{"compound": "reaction MoBr4(gas) + 4/3 NH3(gas) ⟶ Mo(solid) + 2/3 N2(gas) + 4 HBr(gas)", "method": "rev-vdW-DF2", "remark": "this method missed its lab check, putting depositions too far uphill", "electronic reaction energy [eV]": 1.94, "reaction free energy with each gas at 1 bar (200 °C) [eV]": 0.16, "reaction free energy with each gas at 1 bar (300 °C) [eV]": -0.12, "reaction free energy with each gas at 1 bar (400 °C) [eV]": -0.40}
{"compound": "the reaction Nb(CH3)2Cl* → Nb(CH3)Cl* + CH3* on Si-terminated NbSi2(10-12)", "method": "harmonic transition-state theory on rev-vdW-DF2", "remark": "this method missed its lab check on barriers; the surface itself rearranges", "log10 of the forward rate constant in s⁻¹ (200 °C)": 8.5, "log10 of the forward rate constant in s⁻¹ (300 °C)": 9.2, "log10 of the forward rate constant in s⁻¹ (400 °C)": 9.8}
{"compound": "pristine AlN(10-10) after adsorption of 9.7 HCl/nm²", "system": "in-plane supercell area: 0.93 nm2", "method": "r2SCAN+rVV10", "remark": "a rebuilt layer, which a real surface needn't reach", "highest occupied level of the slab's upper half (relative to vacuum) [eV]": -8.38, "lowest unoccupied level of the slab's upper half (relative to vacuum) [eV]": -3.48}
{"compound": "gaseous WF6(SMe2)", "system": "name: (dimethyl sulfide)hexafluorotungsten", "method": "PBE0-D3(BJ)//ωB97X-D3(BJ)", "remark": "not checked against measurements", "vertical ionization energy [eV]": 10.36, "adiabatic ionization energy (the cation is in loosely held pieces) [eV]": 8.38, "vertical electron affinity [eV]": 1.66, "adiabatic electron affinity (the anion is in loosely held pieces) [eV]": 3.08}
{"compound": "S solute atom at the Σ3 (112) symmetric tilt grain boundary about [1-10] in fcc Ir", "system": "1 solute atom per 0.72 nm²", "method": "r²SCAN", "remark": "this method missed its lab check", "segregation energy from a substitutional site in bulk Ir (negative if bound) (most stable site) [eV]": -1.17}
{"compound": "hexagonal LuPtP", "space_group": "P-6m2, no. 187", "system": "DFT-r2SCAN optimised crystal structure", "method": "LAK + Boltzmann transport with a constant mean free path", "remark": "the same calculation in r2SCAN missed its lab check; the lattice has imaginary phonons at 295 K in one or more functionals; a component's sign depends on the scattering that is assumed", "ordinary weak-field Hall coefficient at 295 K (negative if electron-like) (field along a) [×10⁻¹⁰ m³/C]": -0.480, "ordinary weak-field Hall coefficient at 295 K (negative if electron-like) (field along c) [×10⁻¹⁰ m³/C]": 10.9, "ordinary weak-field Hall coefficient at 295 K (negative if electron-like) (averaged over directions) [×10⁻¹⁰ m³/C]": 3.31}
{"compound": "ZrO2 with the monoclinic P21/c structure, Sc acceptors on 12.5% of the cation sublattice, O-site vacancies (3.12%) providing charge compensation", "system": "zero pressure, one Zr28Sc4O62 SQS", "method": "LDA", "remark": "not checked against measurements", "shortest edge of the pseudocubic cell [Å]": 5.102, "middle edge of the pseudocubic cell [Å]": 5.152, "longest edge of the pseudocubic cell [Å]": 5.241}
{"compound": "alpha-Al2O3", "space_group": "R-3c, no. 167", "system": "fluorine diffusing interstitially, path: the lowest for long-range travel within one plane, charge +1", "method": "HSE06", "remark": "not checked against measurements", "migration barrier [eV]": 2.47}
{"compound": "[Ta(H3SiO4)2(OH)3(H2O)] dissolved in water", "system": "distorted octahedral, singlet, ligand bound by 2 O, protonated at O ×6; ligand, in any protonation state: silicate", "method": "B3LYP-D4/C-PCM with no outer waters", "shortest bond length from Ta to the ligand's O [Å]": 1.956, "longest bond length from Ta to the ligand's O [Å]": 1.972, "shortest bond length from Ta to hydroxide [Å]": 1.913, "longest bond length from Ta to hydroxide [Å]": 1.984, "bond length from Ta to water [Å]": 2.338}
{"compound": "free-standing 2H-MoSe2 monolayer with Ti at the Se site", "method": "r2SCAN+rVV10", "remark": "not checked against measurements", "formation energy when neutral (from hcp Ti and solid Se) [eV]": 2.54}
{"compound": "Fe(PH3)(CO)4 (solid)", "system": "molecular crystal, space group Cc, 2 formula units per primitive cell", "method": "rev-vdW-DF2", "density [g/cm³]": 1.874, "lattice constant along the unique axis [Å]": 6.881, "lowest optical phonon wavenumber at Γ [cm-1]": 48}
{"compound": "L12 VIr3", "system": "orientation-averaged, single crystal, diffuse surface scattering (p = 0)", "method": "r2SCAN with spin–orbit coupling + a Boltzmann size-effect model", "remark": "not checked against measurements; its bulk resistivity comes from a calculation that missed its lab check", "square-wire resistivity at 295 K (5 nm wide) [μΩ cm]": 34.5, "square-wire resistivity at 295 K (10 nm wide) [μΩ cm]": 23.5, "square-wire resistivity at 295 K (20 nm wide) [μΩ cm]": 17.8, "square-wire resistivity at 295 K (50 nm wide) [μΩ cm]": 14.5}
{"compound": "the gas-phase dissociative electron attachment e⁻ + Mo(CO)6 → Mo(CO)5⁻ + CO", "method": "r2SCAN-D4//ωB97X-D3(BJ)", "remark": "not checked against measurements", "thermochemical threshold energy at 0 K [eV]": -0.39}
{"compound": "gas-phase reaction e + BCl2(OH2) → H2O⁺ + BCl2 + 2e", "method": "CCSD(T)//ωB97X-D3(BJ)", "remark": "not checked against measurements", "thermochemical threshold energy at 0 K [eV]": 12.84}
{"compound": "single Pd atom on freestanding 1H-MoSe2 monolayer with two adjacent Se column vacancies (four Se atoms missing)", "method": "RPBE on r2SCAN+rVV10 geometries", "remark": "not checked against measurements; leaving the opening costs more", "barrier to pass through the sheet from where it lands [eV]": 0.33}
{"compound": "gaseous In(EtCp)Me⁺", "system": "cation of: (ethylcyclopentadienyl)(methyl)indium", "method": "ωB97M-V//ωB97X-D3(BJ)", "ground-state spin multiplicity": 1}
{"compound": "CoSi2(111) without adsorbates, its outer trilayer consisting of one Co plane between two Si planes", "system": "surface Si atom (bonded to 3 Co and 2 Si, and to O of the adsorbate; 0.1 Å above the adsorbate-free surface's top heavy atom) beside intact adsorbed hexafluoroacetylacetone (enol), coverage 0.91 × 10¹⁴ cm⁻²", "method": "r2SCAN+rVV10", "shortest bond length Si-Co [Å]": 2.24, "longest bond length Si-Co [Å]": 2.35, "shortest bond length Si-Si [Å]": 2.51, "longest bond length Si-Si [Å]": 2.57, "bond length Si-O (to the adsorbate) [Å]": 1.71}
{"compound": "oxygen interstitial in a-InGaZnO4", "system": "site that forms a peroxide in charge state 0, with one O bonded to Zn at 1.94 Å and In at 2.19 Å and the other to In at 2.16, 2.20 and 2.30 Å", "method": "HISS", "remark": "a learned potential made the glass; not checked against measurements, and a related check on crystals missed; a single hole may be bound too weakly; one site in one model", "effective correlation energy U [eV]": -0.55}
{"compound": "gas-phase reaction e + Mo(CO)(PF3) → PF3⁺ + Mo(CO) + 2e", "method": "ωB97M-V//ωB97X-D3(BJ)", "remark": "not checked against measurements; a ground state's spin is unsure", "thermochemical threshold energy at 0 K [eV]": 12.85}
{"compound": "hydroxylated wurtzite ZnO(0001), with 5.6 bridging OH per nm²", "system": "reaction O-H* + Sn(OMe)4 → O-Sn(OMe)3* + MeOH (first ligand exchange), 1.08 nm² cell", "method": "r2SCAN+rVV10", "remark": "this method missed its lab check on barriers; the polar slab has an unscreened field", "transition-state energy (relative to the separated reactants) [eV]": -2.65, "reverse barrier (from the adsorbed products) [eV]": 0.06}
{"compound": "Si dangling bond (three Si back bonds) near the interface of HfO2/SiO2/Si(001)", "system": "0.6 Å into the Si from interface 4, the lower (001) face of Si against SiO2, total charge 0, reaction: Si• + HF → Si-F + H", "method": "RPBE", "remark": "one path at one site in one model; the released atom ends up bonded, not free; not checked against measurements", "energy of the transition state relative to the neutral dangling bond alone and HF in the gas [eV]": 1.47, "energy of the final state relative to the neutral dangling bond alone and HF in the gas [eV]": 0.39, "reaction energy from separated reactants to separated products [eV]": 0.96}
{"compound": "NH2/NH-terminated β-Si3N4(0001) (6.0 NH2 nm⁻², 6.0 NH nm⁻²)", "system": "reaction N-InMe2* + NH3 → N-InMe(NH2)* + CH4 (co-reactant's ligand exchange; following N-H* + InMe3 → N-InMe2* + CH4; the grafted In is bonded to one N and two NH2 of the surface), 1.50 nm² simulation cell", "method": "transition-state theory on rev-vdW-DF2//r2SCAN+rVV10", "remark": "r2SCAN+rVV10 missed its lab check on barriers", "log10 of the rate of crossing the barrier in s⁻¹ (from the gas at 1 Torr, per free site, 100 °C)": -9.2, "log10 of the rate of crossing the barrier in s⁻¹ (from the gas at 1 Torr, per free site, 200 °C)": -6.7, "log10 of the rate of crossing the barrier in s⁻¹ (from the gas at 1 Torr, per free site, 300 °C)": -5.1, "log10 of the rate of crossing the barrier in s⁻¹ (from the gas at 1 Torr, per free site, 400 °C)": -3.9, "log10 of the rate constant of crossing the barrier in s⁻¹ (from the adsorbed state, 100 °C)": -3.4, "log10 of the rate constant of crossing the barrier in s⁻¹ (from the adsorbed state, 200 °C)": -0.1}
{"compound": "tetragonal P42/nmc ZrO2 with Ba substituting 3.12% of the cation sites and charge-compensating vacancies on 1.56% of the O sites", "system": "lattice-matched to the polar phase's (111) plane under +1% biaxial strain, own minimum-energy orientation, cation disorder from a single Zr31BaO63 SQS", "method": "r2SCAN+rVV10", "remark": "this method missed its lab check; the tetragonal cell is distorted, and is tetragonal only on average", "mean static permittivity (at fixed strain)": 33.0, "static permittivity normal to the film (at fixed strain, with its fourfold axis at about 55° to the film's normal)": 30.5, "lowest principal static permittivity (at fixed strain)": 22.8, "middle principal static permittivity (at fixed strain)": 34.5, "highest principal static permittivity (at fixed strain)": 41.8}
{"compound": "bare monoclinic-phase ZrO2 (-111) substrate", "system": "C atom (bonded to 3 H and N; one of 5 alike) of intact adsorbed HfCp(NMe2)3, coverage 0.75 × 10¹⁴ cm⁻²", "method": "r2SCAN ΔSCF on r2SCAN+rVV10 geometries", "remark": "its lab check passed, but had no case like this", "core-level C 1s binding energy (from the vacuum level of the adsorbate-free surface, calibrated to one measured line) [eV]": 290.24}
{"compound": "reaction of the F⁻ anion with Si(OSiH3)3–OSiH3 (model compound for SiO2) that cleaves the Si–O linkage in water", "system": "3 added explicit waters, c(etchant) = 1 mol/L, along the associative path", "method": "ωB97M-V/C-PCM//B3LYP-D4", "remark": "this method missed its lab check", "Gibbs energy barrier at 25 °C (largest rise from the reactants or any minimum reached first) [kJ/mol]": 79.2, "log10 of the Eyring rate per bond in s⁻¹ (25 °C, 1 mol/L of etchant)": -1.1}
{"compound": "HfAl2O5 in the amorphous state", "system": "reaction Hf-O + H2O → Hf-OH + H-O of one molecule with one Hf-O bond, at one 3.89 Å bond picked for a low transition state and for a low product, with the attacked Hf bonded to 6 O, and the leaving O to 1 Al and 2 Hf at angles of 64°, 67° and 134° to the bond", "method": "rev-vdW-DF2 on r2SCAN+rVV10 geometries", "remark": "not checked against measurements; a learned potential made the glass; other bonds change too; the search is unsure in glasses with a metal; counted from a lower form of the glass", "energy of the molecule beside the bond before it reacts (relative to the free gas and the empty glass) [eV]": -1.04}
{"compound": "antipolar orthorhombic (Pbca) Hf0.5Zr0.5O2 with Y on 6.25% of the cation sites and compensating vacancies on 1.56% of the O sites", "system": "clamped to the polar phase's (001) plane at -3% biaxial strain, in its own lowest orientation, one quasi-random Hf15Zr15Y2O63 cell", "method": "r²SCAN", "remark": "not checked against measurements", "energy relative to the polar Pca21 film [meV per formula unit]": -80.1}
{"compound": "4H-SiC", "system": "V(Si)–P(Si) center, 4H polytype, charge -2, spin 1/2, on the hexagonal site of Si and the quasi-cubic site of Si, about C1 symmetry, nucleus: P with 4 C at 1.70 to 1.85 Å, part of the defect, 3.73 Å from the atom with the most spin", "method": "PBEsol on HSE06 geometries", "net spin on the atom (in its Voronoi cell) [electrons]": 0.000}
{"compound": "interstitial Mo in amorphous HfAl2O5", "system": "charge: 0, configurational average over supercells", "method": "PBEsol on r2SCAN geometries", "remark": "not checked against measurements; a learned potential made the glass; a saddle is unconfirmed; a lower path may be missing", "barrier to migrate 10 Å from its lowest site [eV]": 3.25}
{"compound": "PF(a) → F(a) + P(a) dissociation step on the Ru(0001) facet", "method": "optB88-vdW//rev-vdW-DF2", "remark": "the same calculation in rev-vdW-DF2 missed its lab check", "activation barrier from the adsorbed reactant [eV]": 0.82}
{"compound": "In3AlAs4", "space_group": "P-43m", "system": "Ni on Al's site, an ordered alloy, with the pure elements as reservoirs", "method": "HSE06", "remark": "a hybrid suits this metal reservoir poorly; not checked against measurements", "formation energy with Fermi level in mid gap [eV]": 1.71, "most stable charge with Fermi level in mid gap [e]": -1, "formation energy with Fermi level at valence band top (charge 0) [eV]": 2.07, "formation energy with Fermi level at valence band top (charge -1) [eV]": 2.22}
{"compound": "Ru_i in a-SiCN:H ([H] = 21 at.%)", "system": "charge: 0, configurational average over supercells", "method": "HSE06 on r2SCAN geometries", "remark": "not checked against measurements; the glass is a bond-switching model; an electronic state is unsure; the guest binds to a flaw of the glass in some cells; a lower path may be missing", "barrier to migrate 10 Å from its lowest site [eV]": 5.66}